| crystal | symmetry | system | functional | E_vac − EF [eV] |
|---|---|---|---|---|
| Be3ZnO4 (beryllium zinc oxide) | - | slab cut parallel to the (010) plane, about 10 Å thick (on the ordered crystal's own axes), with S for the outermost O | DFT (PBE) | 4.97 |
| orthorhombic intermetallic ScVAl2 | No. 47 | (110) face, 6.9 Å film | DFT (PBEsol) | 3.92 |
| monoclinic intermetallic Ti3CuAl2 | No. 10 | (001) face, 13.6 Å film | DFT (PBE) | 4.41 |
| rhombohedral HfTi3CN3 | No. 160 | (11-20) face, 6.2 Å film | DFT (PBE) | 3.42 |